Crystal, Space group, System, Functional, Density of states within about 0.2 eV of the Fermi energy [states/eV per atom]
Mo4VTa5, P4/mmm, "(110)-oriented surface, 6.8 Å film", r2SCAN meta-GGA, 1.062